First-principles data

## MnS2 (space group P-1), sheet, 1 layer
DFT (LDA) results
m_h* (harmonic average over directions): 1.777 m_0

## SnAl2Cd3O8 (space group #8)
revTPSS results
remark: doubtful
m_h* (harmonic average over directions): 3.878 m_0

## ordered W0.5Mo0.5O3 (space group #103)
DFT (PBEsol) results
remark: doubtful
m_h* (harmonic average over directions): 1.815 m_0

## BiSbTe3 (space group #160), 2D sheet, 3 layers
PBE+D3(BJ) results
m_h* (harmonic average over directions): 0.344 m_0

## SnSb2Se2Te2 (space group #160), 2D sheet, 1 layer
rVV10 results
m_h* (harmonic average over directions): 0.333 m_0

## GaS (space group #187), 2D sheet, 1 layer
DFT (LDA) results
m_h* (harmonic average over directions): 3.049 m_0

## Al6SbAs5 (space group #157)
DFT (PBE) results
m_h* (harmonic average over directions): 0.274 m_0

## ordered InGa0.5Al1.5PN2 (space group #1)
DFT (PBE) results
m_h* (harmonic average over directions): 0.686 m_0
excess enthalpy over a mechanical mixture of P31m In2GaAl3N6 and P31m In2GaAl3P6: 90.55 meV atom⁻¹

## ordered Mo0.5W0.5Se0.5Te1.5 (space group #25)
GLLB-SC results
m_h* (harmonic average over directions): 0.663 m_0

## CdI2-type HfS2, 2D sheet, 5 layers
PBE+D3(BJ) results
remark: doubtful
m_h* (harmonic average over directions): 3.798 m_0

## Zr3SnC4 (space group P-43m)
DFT (PBE) results
m_h* (harmonic average over directions): 1.001 m_0
excess enthalpy over a mechanical mixture of F-43m ZrC and F-43m SnC: 78.15 meV atom⁻¹
G_Hill: 40.07 GPa
VRH-averaged elastic modulus E: 109.3 GPa
highest Γ-point phonon frequency of the simulation cell: 665.9 cm⁻¹

## GaAlSe3 (space group Cc)
DFT (PBEsol) results
m_h* (harmonic average over directions): 0.401 m_0
G_Hill: 21.66 GPa
VRH-averaged elastic modulus E: 53.51 GPa
Hill-averaged Poisson ratio: 0.235
polycrystalline P-wave velocity: 3.711 km s⁻¹
transverse acoustic velocity v_T in polycrystalline form: 2.183 km s⁻¹